compound & case & functional & remark & result \\
\hline
(111) surface of silicon with every outermost atom terminated by a single hydrogen atom & etch step (*Si)GeH2F + HCl(g) → *SiH + GeH2ClF(g) (HCl breaking the last Ge-Si back bond), 1.15 nm² slab model & HSE06-D3(BJ)//r2SCAN+rVV10 & r2SCAN+rVV10 missed its lab check on barriers & reaction barrier measured from the adsorbed initial state 1.63 eV; saddle-point energy relative to the separated-reactant asymptote 1.29 eV; backward activation energy E$_a$,b (adsorbed products as reference) 1.65 eV \\
amorphous SiO$_2$ surface with an OH density of 4.1 nm⁻² & etch step (*O)3Si(OH) + HCl(g) → (*O)2SiCl(OH) + *OH (HCl breaking the Si-O back bond), reactant-state bonds at one Si centre: r(Si–O) = 1.59/1.61/1.64/1.65 Å, cell area = 1.45 nm² & r2SCAN+rVV10 & this method missed its lab check on barriers; one patch of a glass that a learned potential made; one site of one small amorphous model; the surface is metastable, as it has a lower form & reaction barrier with respect to the adsorbed reactant 1.25 eV; saddle-point energy relative to the separated reactants 0.74 eV; backward reaction barrier 0.23 eV \\
β-Si3N4(0001) with 6.0 NH2 and 6.0 NH per nm² & reaction N-H* + N-SiH2I* → (N)2SiH2* + HI (later ligand exchange; following N-H* + SiH2I2 → N-SiH2I* + HI; the grafted Si is bonded to one NH of the surface), 1.50 nm² cell & HSE06-D3(BJ)//r2SCAN+rVV10 & r2SCAN+rVV10 missed its lab check on barriers & activation energy 0.66 eV; energy barrier of the reverse surface reaction, from adsorbed products 0.73 eV; energetic span of the reaction path, desorption included (largest rise from any state to a later one) 1.19 eV \\
otherwise H-saturated Si(001)(2×1) & reaction SiH2Cl2(g) → SiH2Cl* + Cl* (dissociative adsorption; SiH2Cl goes to the Ge atom and Cl to the Si atom) at the two atoms of one dimer (bare Si and bare Ge), lateral cell area of 2.36 nm² & HSE06-D3(BJ)//r2SCAN+rVV10 & r2SCAN+rVV10 missed its lab check on barriers & activation energy with respect to the adsorbed reactant 0.12 eV; ΔE$_{TS}$ with reactants at infinite separation as reference -0.44 eV; backward reaction barrier 1.83 eV; overall activation energy, largest rise from any state to a later one 0.12 eV \\
aminated monoclinic HfO$_2$(001), with 3.8 bridging NH$_2$ and 3.8 bridging OH per nm² & etch step *Hf + *OH + HF(g) → *Hf-F + H2O(g) (HF turning OH into H2O), A = 1.06 nm² per surface cell & HSE06-D3(BJ)//r2SCAN+rVV10 & not checked against measurements; the surface is metastable, as it has a lower form & reaction barrier with respect to the adsorbed reactant 0.12 eV; saddle-point energy relative to the separated reactants -0.28 eV \\
surface-fluorinated α-Al$_2$O$_3$(0001), 15.3 F nm⁻² & ligand transfer F* + SiCl4 → Cl* + SiFCl3, which hands Cl to a top Al atom (originally bonded to 3 O and 3 F; already with 1 Cl in place of as many F), A = 1.37 nm² per surface cell & rev-vdW-DF2//r2SCAN+rVV10 & r2SCAN+rVV10 missed its lab check on barriers; a higher saddle may lie on the way; a surface atom is also pulled from its site & reaction barrier with respect to the adsorbed reactant 2.45 eV; saddle-point energy relative to the separated reactants 2.17 eV; transition-state energy relative to the adsorbed products 0.86 eV; effective barrier including desorption, defined as the largest rise from any state to a later state 2.45 eV \\
pristine (100) surface of TiN & reaction HCOOH → O2CH* + H* (by O-H scission, with the H going to the surface's N), slab cell with a surface area of 1.16 nm² & RPBE//r2SCAN+rVV10 & r2SCAN+rVV10 missed its lab check on barriers & energy barrier with respect to the adsorbed state 0.01 eV; ΔE‡ relative to the separated reactants -0.34 eV \\